Simulation summary

Calculations on the Mössbauer signal from 119Sn nuclei in AuInSnS3 (space group No. 63) with r²SCAN yield an isomer shift against CaSnO3 or SnO2 (Sn) of 3.27 mm/s, a quadrupole splitting (Sn) of -1.40 mm/s, a field gradient Vzz (Sn) of 15.7 ×10²¹ V/m² and a field gradient's asymmetry (Sn) of 0.70.